Computed values

formula & case & theory & remark & ¹⁷O NMR quadrupolar coupling parameter C_Q [MHz] & electric-field-gradient (EFG) asymmetry η \\
\hline
amorphous InGaZnO4 (cooled at 270 K/ps) & O atom (neighbours Ga at 1.78 Å (which has 4 O), Zn at 1.91 Å (4 O), Zn at 2.03 Å (3 O); 2.67 Å from the defect) at an O vacancy holding one H (charge -1; as H on metal; the missing O was bonded to 1 In, 1 Ga and 2 Zn; nearest metals Zn at 1.8 Å, In at 2.0 Å, Ga at 2.2 Å, Zn at 2.3 Å and In at 3.4 Å) & r2SCAN & such values missed their lab check; a learned potential made the glass; it may ionize in a larger cell; metals trap two of the electrons, and in HSE06 such forms are almost never as stable as charge +1; includes a lasting rearrangement of the glass & -4.71 & 0.61 \\